Calculated properties

crystal; case; theory; remark; result
low-density a-InGaZnO4 (ρ = 5.24 g/cm³); "In atom (neighbours O at 2.06, 2.11, 2.12, 2.18 and 2.23 Å; nearest metal Zn at 3.02 Å), quenched, defect-free, sample ID 4"; HSE06 ΔSCF on r2SCAN geometries; "not checked against measurements; a learned potential made the glass"; In 3d XPS binding energy shift vs. the mean over In atoms in the defect-free film -0.25 eV
low quartz (SiO2); Ca_{i}, at the global minimum of its migration energy profile; r2SCAN; not checked against measurements; "ΔV_rel (q = +2, EF = EV) 14.5 Å³; relaxation volume of the defect with charge +2, electron chemical potential at the CBM 44.3 Å³"